Calculated properties

Crystal & Case & Functional & Remark & BE(Ni 2p3/2) relative to the Fermi edge with single-line experimental calibration [eV] \\
\hline
clean (010)-oriented NiSi surface (Pnma convention, b shorter than a and c) & surface Ni atom (bonded to 4 Si, and to N of the adsorbate; level with the adsorbate-free surface's top heavy atom) beside reacted NF3 (split into N (on Ni and Si) and 3 × F (on Si)), 0.89 nm⁻² coverage & RPBE ΔSCF on r²SCAN+rVV10 geometries & its lab check passed, but had no case like this; the thin slab distorts; the surface is metastable, as it has a lower form; its calibration, in a metal, may not carry over; other products may be lower & 852.70 \\